Simulation summary

AlN, Ca on the Al site paired with B on the Al site, charge 0, Cs symmetry, local vibrational mode: the highest of 2, mainly a stretch of N-B by r2SCAN meta-GGA => mode frequency (harmonic) 1146 cm^-1, mode wavenumber in the harmonic approximation (defect B as B-10 rather than B-11) 1179 cm^-1, harmonic vibrational frequency with one ¹⁴N atom 1.44 Å from the defect's B replaced by ¹⁵N 1132 cm^-1
the aqueous cleavage of the Si-C bond of Si(OH)3-CH3 (a cluster model of a low-k organosilicate) by acid hydrolysis with H3O⁺, 4 further explicit waters, etchant at 1 mol/L, dissociative path by ωB97M-V/SMD//B3LYP-D4 (remark: this method missed its lab check; the change with temperature is unreliable; a structure keeps a stray imaginary mode; probably too high, as the hydronium must stay beside the bond) => maximum Gibbs energy rise from the reactants or any minimum to a later transition state at 80 °C 177.2 kJ/mol, log10 of the pseudo-first-order Eyring rate constant per bond in s⁻¹ at 80 °C and 1 mol/L etchant -13.3, maximum Gibbs energy rise from the reactants or any minimum to a later transition state at 160 °C 191.2 kJ/mol, log10 of the pseudo-first-order Eyring rate constant per bond in s⁻¹ at 160 °C and 1 mol/L etchant -10.1
interstitial O atom in the vicinity of the a-Al2O3/a-InGa3Zn2O8 interface, interface 1, 0.2 Å into a-Al2O3, bonds to 1 Ga + 1 O (q = +1) and to 2 Ga + 1 Zn (q = -2) by HSE06 hybrid DFT (remark: one site in one model; its depth differs with its charge) => total spin magnetisation in charge state -1 1 μB, shortest interatomic distance from the O atom to a bonded neighbour, Ga, charge state -1 1.866 Å, IAO partial charge on O (charge state -1) -0.63 e, highest Hirshfeld atomic spin density, on O, q = -1 0.71 μB
HfSiO4 (I41/amd), Al on Si's site next to Ti on Hf's site, charge +1, spin 1, about C1 symmetry, nucleus: Ti with 8 O at 1.94 to 2.35 Å, part of the defect, 4.49 Å from the atom with the most spin by r2SCAN on HSE06 geometries => ∫(ρ↑ − ρ↓) dV over the atom's Voronoi cell -0.034 electrons
initially adsorbate-free W(110) slab with H added at an areal density of 10.6 nm⁻², recoil ejection of WH from the surface, collective kick of the WH unit (shared ligands in) along the surface normal, outward, 10 W–W, 2 W–H and 2 H–W bonds to the surface, W at −1.06 Å relative to the highest atom, 0.85 nm² cell, 0 K by r2SCAN meta-GGA => pre-recoil average Bader net charge of the hydrogen atoms bonded to it -0.42 e, pre-recoil average Bader net charge of the tungsten atoms bonded to it 0.16 e
clean cubic TaN(100) in a distorted geometry, C atom (bonded to 3 H and C; one of 4 alike) of intact adsorbed Zr(NEtMe)4, 0.65 nm⁻² coverage by r2SCAN+rVV10 (remark: the thin slab distorts; the surface is metastable, as it has a lower form) => d(C–H) 1.09 Å, bond distance R(C–C) 1.53 Å, vertical offset Δz from the highest non-H atom of the pre-adsorption surface 5.9 Å
amorphous In-Ga-Zn-O (In:Ga:Zn = 1:1:4), Zn atom (bonded to 4 O; 3.28 Å from the defect) at an O vacancy holding one H (charge +1; as H on metal; the missing O was bonded to 1 Ga and 2 Zn; nearest metals Ga at 1.8 Å, Zn at 2.1 Å, Zn at 2.8 Å, Zn at 3.2 Å and Zn at 3.3 Å) by LAK on r2SCAN geometries (remark: such values missed their lab check; a learned potential made the glass) => ⁶⁷Zn quadrupole coupling constant (C_Q) -16.4 MHz
bare GaSb(110), etch step CH3Cl(g) → CH3 (on 1 Sb) + Cl (on 1 Ga) (CH3Cl breaking its C-Cl bond), 1.58 nm² cell by RPBE//r2SCAN+rVV10 (remark: not checked against measurements) => activation barrier relative to the adsorbed reactants 0.69 eV, transition-state energy relative to the separated reactants 0.80 eV, ΔE‡_rev 1.51 eV, overall Ea (max. rise from any state to a later state) 0.80 eV
(0001)-oriented β-Si3N4 with 6.0 NH2 and 6.0 NH surface species per nm², band of the N-H stretch of NH bonded to Hf and N (one mode per cell) at the reacting site after the step N-HfCl3* + N2H4 → N-HfCl2(NHNH2)* + HCl (earlier: HfCl4 binds at N-H and loses Cl as HCl), 1.5 nm² surface cell by DFT (PBEsol) (remark: such values missed their lab check in r2SCAN+rVV10; the product may have lower forms) => harmonic normal-mode frequency 3388 cm^-1
fluorite CaF2, C on the F site by r2SCAN meta-GGA (remark: this charge state isn't settled) => Q_Bader(C), q = +5 2.64 e, Q_Bader(C), q = +3 1.18 e, Q_Bader(C), q = +2 0.53 e, Q_Bader(C), q = +1 -0.10 e, Q_Bader(C), q = 0 -0.72 e, Q_Bader(C), q = -1 -1.30 e
CoAl (Pm-3m), under a constant hydrostatic pressure of 8 GPa, in tension along [111], other stresses relaxed, stress and strain counted from the hydrostatic state by RPBE => true stress at 15% tensile strain 28.4 GPa, true stress at 17.5% tensile strain 29.7 GPa, true stress at 20% tensile strain 30.5 GPa, true stress at 22.5% tensile strain 31.0 GPa, true stress at 25% tensile strain 31.3 GPa, true stress at 27.5% tensile strain 31.2 GPa
freestanding (111)-oriented HfO2 thin film 10 cation layers thick, cut from the ferroelectric orthorhombic Pca2_1 phase, P along [001], double-sided H2O adsorption (4 per face) with 1 H⁺ removed at P+ and re-adsorbed at P−, all per 45 Å² cell by r2SCAN+rVV10 (remark: not checked against measurements) => mean Bader charge of the cations in cation layer 7 from the face the polarization points toward 2.66 e, mean Bader charge of the cations in cation layer 8 from the face the polarization points toward 2.67 e, mean Bader charge of the cations in cation layer 9 from the face the polarization points toward 2.66 e, mean Bader charge of the cations in cation layer 10 from the face the polarization points toward 2.66 e
In-O bond breaking by H2O, with assistance from NH3, in the water-solvated In(OH)2(H2O)-OIn(OH)2(H2O) cluster model of In2O3, 3 additional explicit water molecules, 1 M etchant, hydrolysis by ωB97M-V/SMD//B3LYP-D4 (remark: this method missed its lab check; rough, as its top isn't a saddle; the metal has fewer neighbors than in many solids, so may react far more easily than its film; the metal may hold too few waters; ωB97M-V's barriers on metals are below measured ones; forms with a further bridge, which can be much lower, were left out) => maximum Gibbs energy rise from the reactants or any minimum to a later transition state at 25 °C 34.8 kJ/mol, log10 of the pseudo-first-order Eyring rate constant per bond in s⁻¹ at 25 °C and 1 mol/L etchant 6.7
zinc-doped zinc blende BeO, 41.7 at.% on the cation sublattice, zero pressure, one Be28Zn20O48 SQS by r2SCAN meta-GGA (remark: not checked against measurements) => energy difference from the wurtzite phase, E − E_wurtzite -13.4 meV per formula unit
amorphous In-Ga-Zn-O (In:Ga:Zn = 1:3:6), O atom (of those within 4 Å) whose 1s level changes most at an O vacancy (charge +2) by LAK ΔSCF on r2SCAN geometries (remark: not checked against measurements; a learned potential made the glass; without the cell's charged background, about 0.2 eV higher per unit of positive charge; some sites aren't minima in HSE06; most sites include a lasting rearrangement of the glass) => mean O 1s binding-energy shift of the 6 sites coordinated by 1 Ga and 3 Zn, referenced to the mean for O in the defect-free film 0.84 eV, average O 1s chemical shift for oxygen bonded to 1 In, 1 Ga and 1 Zn (4 sites, relative to the mean oxygen binding energy in the defect-free film) -0.06 eV, average O 1s chemical shift for oxygen bonded to 1 In, 1 Ga and 2 Zn (7 sites, relative to the mean oxygen binding energy in the defect-free film) 0.60 eV, mean O 1s binding-energy shift of the 3 sites coordinated by 1 In and 3 Zn, referenced to the mean for O in the defect-free film 0.09 eV, site-averaged O 1s CLS in 4-fold zinc coordination (3 sites, site BE minus mean O BE in the defect-free film) 0.41 eV
gaseous SiH3SCH3 by ωB97X-D3(BJ) => total dipole moment 1.46 D
otherwise Cl-saturated Ge(001)(2×1), reaction SiH3Cl(g) → SiH3* + Cl* (dissociative adsorption) at the two atoms of one dimer (bare Ge and bare Ge), 2.56 nm² supercell by rev-vdW-DF2//r2SCAN+rVV10 (remark: not checked against measurements) => E_ads before reaction (negative = bound) -0.67 eV, energy of the product relative to the separated reactants -1.20 eV
TiN(001)/amorphous Ta2O5/TiN(001) with an excess of 5.2 O atoms nm⁻², O atom (bonded to 2 Ta at 1.88 to 1.97 Å with an angle of 138°; 2.5 Å from the defect's centre; 4.1 Å into the amorphous Ta2O5 from the electrode's outer plane) at interstitial O (1.8 Å into the amorphous Ta2O5 from the electrode's outer plane) in a stack by r2SCAN ΔSCF (remark: atoms' shifts narrowly missed their lab check; one small model of the interface; includes a wider rearrangement of the stack; the oxide's binding energies are probably too high) => O 1s BE (vs. EF, calibrated to one measured line) 530.19 eV
bixbyite Y2O3, interstitial H paired with Al on the Y site, charge 0, spin 1/2, on the Y site with 6 O at a mean 2.28 Å, about C1 symmetry, nucleus: O with 1 H at 1.90 Å and 3 Y at 2.19 to 2.21 Å, 1.9 Å from the atom with the most spin by r2SCAN on HSE06 geometries (remark: this charge is never the stable one; in a test radical the isotropic part was over 25% off the all-electron value) => isotropic part of the ¹⁷O hyperfine tensor -78.5 MHz, ¹⁷O anisotropic hfi parameter (A∥ − a)/2 -42.0 MHz
diamond (C), Be at a substitutional site, defect conc. 1E20/cm3, q = +1, 3 unpaired e⁻, excl. free-carrier scattering by HSE06 (partly with r2SCAN force constants) + T-matrix and Boltzmann transport (remark: the same calculation in r2SCAN missed its lab check on dopants that give free carriers; leaves out scattering by the defect's spin or reorientation; from a small supercell, whose images affect the defect strongly) => average phonon-defect scattering rate at 4 THz 0.24 ns⁻¹, average phonon-defect scattering rate at 6 THz 1.3 ns⁻¹, average phonon-defect scattering rate at 8 THz 4.3 ns⁻¹, average phonon-defect scattering rate at 12 THz 34 ns⁻¹, average phonon-defect scattering rate at 16 THz 170 ns⁻¹, average phonon-defect scattering rate at 24 THz 99 ns⁻¹
clean (001) face of TiSi2 in the C54 structure, C atom (bonded to H and 2 C, and to Ti of the surface) of intact adsorbed RuCp2, 0.64 nm⁻² coverage by r2SCAN+rVV10 (remark: the thin slab distorts; the surface is metastable, as it has a lower form; partly dissociated, with a bond stretched by over 18%; a bond of the surface opens) => d(C–H) 1.08 Å, smallest bond length d(C–C) 1.43 Å, longest C–C bond length 1.44 Å, r(C_ads–Ti_surf) 2.36 Å, vertical offset Δz from the highest non-H atom of the pre-adsorption surface 2.4 Å
Si, interstitial Ni paired with Ga at a substitutional site, charge 0, spin 1/2, about Cs symmetry, nucleus: Si with 4 Si at 2.34 to 2.36 Å, 4.47 Å from the atom with the most spin, mean of 2 alike by DD-PBE0 on HSE06 geometries (remark: the isotropic part lacks core polarization) => isotropic part of the ²⁹Si hyperfine tensor -4.63 MHz, ²⁹Si anisotropic hyperfine parameter b (with A∥ = a + 2b) -2.68 MHz
Ni (Fm-3m), B step (close-packed, with a triangular microfacet) on the (111) surface, unreconstructed, one layer high, from the vicinal (775) surface with terraces 13.4 Å wide, for the Ni atom with 11 neighbours within 2.94 Å by DFT (PBEsol) => outward relaxation perpendicular to the vicinal surface relative to the bulk-terminated position 0.04 Å, average relative bond-length change Δd/d_bulk -0.1 %, centre of the occupied d band (εd − EF) -2.02 eV, magnetic moment on the atom 0.63 μB
InAl7N8 (Cm, no. 8), Li on the In site, atomically ordered alloy by HSE06 hybrid DFT (remark: a further charge may be stable) => lowest stable defect charge state -2 e
decomposition of adsorbed SiH3N(C(CH3)(NCH3))(CH3) to adsorbed N,N'-dimethylacetamidinate and adsorbed SiH3 over the Co/Si-terminated (110) surface of CoSi2, Me-amd: N,N'-dimethylacetamidinate by rev-vdW-DF2 (remark: it probably has a faster way to split; DFT didn't follow the whole path) => N-Si bond length in the transition state (breaking bond) 1.92 Å, magnitude of the TS imaginary frequency with the slab atoms held fixed 139 cm^-1, q_Bader(ads) at the TS -0.24 e, ZPE correction to Ea,fwd 0.00 eV
formation of CH2CCHCC* and H* from adsorbed CH2CCHCCH on (010)-oriented ScSi with Sc/Si surface termination (Miller indices for c < a < b) by harmonic transition-state theory on RPBE//rev-vdW-DF2 => lg(k_fwd/s⁻¹) at 200 °C -0.8, lg(k_fwd/s⁻¹) at 300 °C 1.8, lg(k_fwd/s⁻¹) at 400 °C 3.6, log10 of the reverse rate constant in s⁻¹ at 300 °C, per site at unit coverages 4.0, reactive sticking coefficient at 300 °C (log10) 0.0
one adsorbed Re atom on an Mo(110) substrate, without surface reaction by DFT (PBEsol) (remark: the same calculation in r2SCAN+rVV10 missed its lab check) => −E_ads, relative to the free atom (positive for stable adsorption) 7.30 eV
4H-SiC(0001), with one H on each top Si atom, recoil ejection of SiH from the surface, kick along the outward normal to the group SiH as a whole, which has 3 Si-C bonds to the surface and whose Si lies 1.49 Å below the highest atom, 0.98 nm² cell at 0 K, one trajectory after a recoil of 13.21 eV by r2SCAN molecular dynamics => pull-back force on SiH at 100.53 fs 0.09 eV/Å, pull-back force on SiH at 124.87 fs 0.08 eV/Å, pull-back force on SiH at 150.03 fs 0.05 eV/Å
bare α-Al2O3(0001), reaction WCl5 → WCl4* + Cl* (dissociative adsorption), cell area 1.37 nm² by r2SCAN+rVV10 => final-state W–O bond length (new bond) 1.99 Å, final-state Cl–Al bond length (new bond) 2.14 Å
Si-N cleavage at Si(OH)2-NH in the silicon nitride ring model Si(OH)2NH(SiH2NH) by HF + H3O⁺ (aq), 3 more waters included explicitly, 1 mol dm⁻³ etchant with its components already associated, proceeds associatively by ωB97M-V/SMD//B3LYP-D4 (remark: this method missed its lab check) => ΔGRC relative to isolated reactants (T = 25 °C) -13.3 kJ/mol
Cu (Fm-3m, no. 225), atomic bromine adsorbed on the (100) surface, unreconstructed, with the step along [011], on the vicinal (9 -1 1) surface with terraces 11.4 Å wide, one Br per 7.6 Å of step, with Br at the step, bonded to 2 Cu of the terrace, 2 Cu of the step's foot and 1 Cu of the step's edge by DFT (PBEsol) (remark: not checked against measurements; on a coarse k-mesh; may be a saddle) => energy relative to the most stable step site 0.22 eV
free-standing α-Al2O3(0001) slab (corundum, R-3c) with 7 cation layers, 2×2 surface cell of 78 Å² with 1 La on Al sites in the outermost cation layer, unterminated, Miller indices referred to a 4.8 × 4.8 × 13.0 Å cell by r2SCAN+rVV10 (remark: not checked against measurements; the k-mesh can miss a band edge) => ionisation energy at the face closer to the dopants 5.01 eV, ionization energy I of the face farther from the dopants 6.45 eV